DFT results

Compound	Space group	Case	Functional	Calculated band gap [eV]
CuGd₁₅Si₈O₄₀	P1	-	HSE06	2.18
ZrHfMgLi₂N₄	P2/c	start: r²SCAN	GW (G0W0@r2SCAN)	2.59
Al₂Cu₂Te₃S	C2	-	HSE06	2.05
AlMg₂SbO₆	R3	-	HSE06	5.49
Zn₉O₉HF	Cm	-	HSE06+D3	2.53
La6Pd7Se3	P4/mmm	-	HSE06	0.00
ZnMg₃O₄	R3̄m	-	r2SCAN+rVV10	4.13
Ti3N4H	Cm	-	r2SCAN	0.00